DFT results

[DFT-r2SCAN] Cu substituting for Sc at the Σ3 (112)[1-10] symmetric tilt grain boundary of L1₂ Al3Sc, solute concentration per unit boundary area: 0.61 nm⁻² (remark: not checked against measurements): lowest segregation energy relative to the same kind of site in bulk Al3Sc (negative if bound) = -1.48 eV